compound; method; result
gas-phase GeH4 activation by W(CO)5 through oxidative addition to yield WH(GeH3)(CO)5; ωB97X-D3(BJ); "Hirshfeld charge on the W in the first reactant 0.13 e; Ge-H distance (reacting bond in the second reactant) 1.53 Å; Ge-H Mayer bond order (reacting bond in the second reactant) 0.96; Hirshfeld charge on the Ge in the second reactant 0.24 e"
the gas-phase addition WOF4 + SiCl(CH3)3 → W(Si(CH3)3(O))ClF4; ωB97X-D3(BJ); "Hirshfeld charge on the W in the first reactant 1.01 e; Si-Cl distance (reacting bond in the second reactant) 2.08 Å; Si-Cl Mayer bond order (reacting bond in the second reactant) 1.09; Hirshfeld charge on the Si in the second reactant 0.39 e"